Calculated properties

Compound	Case	Method	Remark	Ru 3d5/2 CLS relative to the substrate component [eV]	Initial-state component of the Ru 3d5/2 binding energy shift with respect to the substrate line [eV]	Final-state contribution to the Ru 3d5/2 core-level shift relative to the substrate peak [eV]
pristine RuAl(110)	surface Ru atom (bonded to 6 Al and 4 Ru, and to O of the adsorbate; 0.1 Å above the adsorbate-free surface's top heavy atom) beside intact adsorbed iPrOH, surface concentration Γ = 1.00 nm⁻²	r²SCAN ΔSCF on r²SCAN+rVV10 geometries	its lab check passed, but had no case like this	0.13	0.27	-0.14